formula  system  functional  remark  result
Ta4AlC3 MAX phase  dilute Si dopant  r2SCAN meta-GGA  it replaces Al  solution energy at the solubility limit 0.74 eV; volume change -2.7 Å³ per solute atom
β-Ga2O3  nearest-neighbor Be_Ga–In_Ga pair  r2SCAN meta-GGA  -  lowest energy found at a separation of 4.47 Å relative to the nearest-neighbor pair (charge state -1) 0.09 eV